Computed values

Y2MgRh5Ge2 in P4/mbm; r²SCAN; mean Bader charge (Y): 1.74 e; mean Bader charge (Mg): 1.56 e; mean Bader charge (Rh): -1.04 e; mean Bader charge (Ge): 0.08 e